Simulation summary

Within rev-vdW-DF2, AlB3N4 in Imm2 (at 3 GPa) is found to have a calculated energy gap of 3.01 eV. ZrTaC2 in P4/mmm (applied [001]–[110] shear of +6.75%) was studied in r2SCAN meta-GGA, where its average DOS within approximately ±0.2 eV of the Fermi level equals 0.267 states/eV per atom, its average electron speed at the Fermi level equals 7.879 10⁵ m/s, its total energy per atom referenced to zero strain equals 31.54 meV atom⁻¹ and its shear component of the stress tensor equals 12.76 GPa. Within GGA-PBE, VWN2 in P3m1 is found to have a net magnetization of 0.16 μB per atom. titanium orthosilicate in F-43m (cell parameters taken from ZrSiO4) was studied in PET-OMat-S (machine-learned potential), where its bulk modulus B equals 63 GPa. Within r2SCAN meta-GGA, YIn3N4 in Pm-3m is found to have an E_f of -0.41 eV per atom. KCuVN2 in P-4m2 (uniaxially strained by -2% along [110]) was studied in GGA-PBEsol, where its unit-cell parameter a equals 3.456 Å, its unit-cell parameter c equals 6.172 Å, its mass per unit volume equals 4.091 g/cm³, its mean nearest-neighbour (NN) spacing equals 2.126 Å, its shortest V–neighbor distance in the first coordination shell equals 1.969 Å and its maximum distance from V to its first-shell neighbors equals 1.969 Å. La2AuGe3Si3 in Amm2 was studied in GGA-PBE, where its average DOS within approximately ±0.2 eV of the Fermi level equals 0.312 states/eV per atom. ZrTi3O8 in P2/m (+3% equibiaxial strain in (100)) was studied in PET-OMAD-S (machine-learned potential), where its total energy per atom referenced to zero strain equals 17.76 meV atom⁻¹ and its average in-plane stress (σxx + σyy)/2 (tensile > 0) equals 8.844 GPa.